DFT results

GGA-PBEsol run on nickel monoaluminide in Pm-3m, No. 221, shear plane (123), shear direction [11-1], remaining stresses zero (remark: not checked against measurements) finished: engineering shear strain at the peak stress = 28 %
optB88-vdW//rev-vdW-DF2 run on Hf/N-terminated HfN(100) with an adlayer of N atoms, surface cell area 1.03 nm² (remark: not checked against measurements; the surface itself rearranges; the program warned about an electronic state; may be far too high, as forms that rebuild the surface were set aside) finished: mean formation energy per adsorbate (5.8 per nm², against N2(g)) = 0.32 eV, mean formation energy per adsorbate (7.8 per nm², against N2(g)) = 0.39 eV, mean formation energy per adsorbate (9.7 per nm², against N2(g)) = 0.42 eV
r²SCAN run on tantalum(III) nitride in P-6m2, No. 187, structure type WC, shear plane (0001), shear direction [2-1-10], other σij = 0 (remark: not checked against measurements; in r2SCAN an instability sets in before the peak) finished: engineering shear strain at the peak stress = 24.5 %
HSE06 ΔSCF on r2SCAN geometries run on amorphous Ga2O3, O atom (of those within 4 Å) whose 1s level changes most at an O vacancy (charge +2) (remark: not checked against measurements; a learned potential made the glass; some sites aren't minima in HSE06; some sites include a lasting rearrangement of the glass) finished: scatter (1σ) of the core-level O 1s binding-energy shift (over 16 sites) = 0.26 eV
r2SCAN on HSE06 geometries run on rutile tin(IV) oxide, oxygen vacancy defect, charge +1, spin 1/2, about C2v symmetry, nucleus: O with 3 Sn at 2.05 to 2.12 Å, 2.05 Å from the atom with the most spin (remark: in a test radical the isotropic part was over 25% off the all-electron value) finished: isotropic ¹⁷O hyperfine coupling a = -108 MHz, axial ¹⁷O hyperfine coupling b (A∥ = a + 2b) = -10.5 MHz
r²SCAN run on amorphous indium-zinc oxide (1:3 In:Zn), Zn atom (neighbours O at 1.97, 1.99, 2.00 and 2.05 Å; nearest metal Zn at 2.96 Å; 3.71 Å from the defect) at an O vacancy (charge +2; the missing O was bonded to 3 In and 1 Zn; nearest metals Zn at 1.7 Å, In at 2.6 Å, In at 2.7 Å, In at 2.8 Å and Zn at 3.2 Å) (remark: not checked against measurements; a learned potential made the glass; includes a lasting rearrangement of the glass; without the cell's charged background, about 0.2 eV higher per unit of positive charge; with the core hole its sign may differ) finished: initial-state Zn 1s binding-energy shift (relative to its element's mean in the defect-free film) = 0.19 eV, initial-state Zn 1s binding-energy shift (relative to the same atom without the defect) = 0.33 eV
PBE0-D3(BJ)/SMD//B3LYP-D4 with 12 explicit outer waters run on reaction of [Hf(C2O4)(OH)2(H2O)3] with C2H2O4 in water to give [Hf(C2O4)2(H2O)4] and H2O, ligand, in any protonation state: oxalate (remark: not checked against measurements, and ωB97M-V/SMD's mean absolute error on binding constants is 1.8 log units) finished: log10 of the equilibrium constant at 25 °C = 11.0
r2SCAN+rVV10//rev-vdW-DF2 run on CH3CNHCH2* on Ni/Si-terminated NiSi(111) (remark: the same calculation in rev-vdW-DF2 missed its lab check) finished: formation energy (against CH4(g), NH3(g) and H2(g)) = 2.50 eV
r2SCAN+rVV10//rev-vdW-DF2 run on reaction Ru(cymene)(chd)* → Ru(cyclo[C(C(CH3)2)CHCHC(CH3)CHCH])(chd)* + H* on Ru(0001) precovered with 5.0 H per nm², 1.59 nm² cell, chd: 1,3-cyclohexadiene, cymene: p-cymene (remark: the same calculation in rev-vdW-DF2 missed its lab check on clean surfaces' barriers; the search may have missed a lower arrangement of the layer) finished: activation barrier from the adsorbed reactant = 0.29 eV, energy of the transition state less that on the clean surface, both relative to the gas = 0.17 eV
rev-vdW-DF2//r2SCAN+rVV10 run on CO2 adsorbed on hydroxylated monoclinic HfO2(-111), with 2.3 terminal OH and 2.3 bridging OH per nm², coverage 0.76 per nm², reacted: CHO3 (with OH from the surface, on Hf) (remark: not checked against measurements; other products may be lower) finished: reactive adsorption energy from the gas (negative if exothermic) = -0.98 eV
ωB97M-V//ωB97X-D3(BJ) run on RhF(NH2)⁺ formation from gaseous RhF2(NH2)⁺ by neutral loss of F (remark: not checked against measurements; a ground state's spin is unsure) finished: dissociation energy at 0 K = 2.77 eV
r²SCAN run on O vacancy in the vicinity of the a-InGaZnO4/a-SiO2 interface (model no. 2), 0.5 Å from interface 2 in a-SiO2, coordinated by 1 Si and 2 Zn (remark: one site in one model; shallow levels aren't counted; includes a wider rearrangement of the stack) finished: stable charge across the gap of amorphous InGaZnO4 = 2 e